Calculated properties

Within DFT-HSE06, AuCu5Pt6 (space group Immm, No. 71) is found to have a theoretical band-gap energy of 0.00 eV. Ge2Si2C (space group Imm2) was studied in DFT-r2SCAN, where its formation enthalpy equals 0.39 eV/atom.